First-principles data

r²SCAN+rVV10 predicts that adsorbed Si₂H₆ on clean GaN(101̄0) (coverage 1.01 per nm², intact) (remark: at best metastable, as a reacted form is lower in r2SCAN+rVV10) has a shortest bond from adsorbate H to surface Ga of 2.02 Å, a largest change in Si-H bond length on adsorption of 0.036 Å and a largest change in Si-Si bond length on adsorption of 0.001 Å.